Calculated properties

formula; case; theory; instantaneous E_k of S in the surface-normal direction at 8.56 fs [eV]; instantaneous E_k of S in the surface-normal direction at 18.58 fs [eV]; instantaneous E_k of S in the surface-normal direction at 28.56 fs [eV]; instantaneous E_k of S in the surface-normal direction at 42.61 fs [eV]; instantaneous E_k of S in the surface-normal direction at 58.8 fs [eV]; instantaneous E_k of S in the surface-normal direction at 76.29 fs [eV]
monolayer MoS2 decorated with O at 5.7 per nm²; recoil ejection of S from the surface, kick along the outward normal to the S atom, which has 2 S-Mo and 1 S-S bonds to the surface and lies 4.55 Å below the highest atom, 1.40 nm² cell at 0 K, one trajectory after a recoil of 6.802 eV; r2SCAN molecular dynamics; 5.64; 3.82; 2.74; 2.00; 1.42; 1.12